First-principles data

According to SevenNet-0+D3(BJ) (machine-learned potential), Al1 In2 N3 (P3m1, trigonal) ((10$\bar{1}$0)-plane biaxial strain: +1%) has a strain energy per atom of 2.178 meV/atom and a half-trace of the in-plane stress tensor (compression negative) of 2.491 GPa. According to DFT-PBE, Cs1 O2 Y1 (P6$_3$/mmc, hexagonal) has a CBM effective mass of 0.46 m0. At the PET-OMAD-S (machine-learned potential) level, CsCl-type ruthenium monosilicide (Pm$\bar{3}$m, cubic) shows an enthalpy of formation of -0.7 eV atom⁻¹. Experimentally, RuSi (phase not stated) has a formation enthalpy of -67 kJ/mol (298 K). At the DFT-PBEsol level, B1 Be2 F2 Li1 O3 (R32, rhombohedral) (remark: doubtful) shows a hole effective mass (harmonic mean over directions) of 2.207 m0. At the PET-OMat-S (machine-learned potential) level, As2 Ga3 Sb1 (Cm, monoclinic) (uniaxially strained by +0.8% along [001]) shows a strain energy per atom of 0.411 meV/atom and a σ$_{uniaxial}$ (tensile > 0) of 0.661 GPa. According to DFT (LDA), half-Heusler TaFeSb (F-43m) (+1% biaxial strain in the (001) plane, other dimensions held) (remark: doubtful) has a CBM effective mass of 0.33 m0. According to PET-OMat-S (machine-learned potential), Ta1 W3 (Ama2, orthorhombic) has a G$_H$ of 101.7 GPa and a VRH Young's modulus of 269.5 GPa. According to EAM (force field), Co2NiPt3 (P-3m1) has a C44 of 37.63 GPa, a VRH Poisson's ratio of 0.416, a longitudinal wave speed c$_L$ in a polycrystal of 4.049 km s⁻¹, a S-wave velocity of the polycrystalline material of 1.538 km s⁻¹ and a Debye temperature from elastic constants of 224.5 K. According to MACE-MPA-0 (machine-learned potential), Cd3Hg2Te5 (R3m) (+2% biaxial strain in the (100) plane, other dimensions held) has a strain energy per atom of 7.261 meV/atom and a half-trace of the in-plane stress tensor (compression negative) of 1.536 GPa. According to DFT-PBEsol, Bi2 Cu1 Sn1 (Pm, monoclinic) has an average volume per atom of 26 Å^3/atom. At the DFT-PBEsol level, β-NiZn (Pm$\bar{3}$m, cubic) shows a density of 9.003 g/cc, a mean nearest-neighbour (NN) spacing of 2.459 angstrom, an a-axis lattice constant of 2.839 angstrom and a mean Zn-site bond distance (CN = 8) of 2.459 angstrom. Experiment gives it a = 2.91 Å (CsCl type). According to PET-OMAD-S (machine-learned potential), Ag1 As2 Cu1 S2 (Pmc2$_1$, orthorhombic) has an enthalpy of formation of -0.1 eV atom⁻¹.